O vacancy close to the interface of polar 4H-SiC surfaces with nitrided SiO2, 5.6 Å into the amorphous SiO2 from interface 1, the Si face, (0001), of 4H-SiC against nitrided SiO2, total charge 0, reaction: Si-Si + HF → Si-F + H-Si by DFT (r2SCAN) (remark: one path at one site in one model; may include a change elsewhere in the stack; not checked against measurements) => reaction energy ΔEr (EFS − EIS) -2.67 eV
SiO2/Si0.5Ge0.5(001) strained to Si, Si dangling bond (backed by two Si and one Ge, a centre of the Pb family) near the interface, 0.9 Å into the Si0.5Ge0.5 from interface 1, total charge 0, reaction: Si• + HCl → Si-Cl + H by hybrid DFT (HSE06) (remark: one path at one site in one model; the released atom ends up bonded, not free; the products have a lower arrangement; not checked against measurements) => reaction energy ΔEr (EFS − EIS) -0.28 eV